Simulation summary

crystal & case & functional & remark & shortest distance from the molecule's Cl to the surface's Ti [Å] & shortest distance from the molecule's O to the surface's Ti [Å] & height of the precursor's Mo above the undisturbed layer's top heavy atom [Å] & net Bader charge of the adsorbed molecule [e] \\
\hline
bare TiN(100) & MoO2Cl2 adsorbed on a full inhibitor layer of benzaldehyde (bound by benzaldehyde → benzaldehyde*; 2.2 per nm²), 1.78 nm² cell & r2SCAN+rVV10 & its electronic state is in doubt & 2.62 & 1.78 & 0.1 & -1.20 \\